PBE+D3 gives wurtzite AlSb a computed smallest valence-to-conduction band gap at the same k-point of 0.976 eV. When AlSb (F-43m) is measured, the smallest direct gap is 2.22 eV (single crystal, 300 K, p-type, electroreflectance).

DFT-PBEsol predicts that K2LiAs (P63/mmc) has a computed smallest valence-to-conduction band gap at the same k-point of 0.438 eV.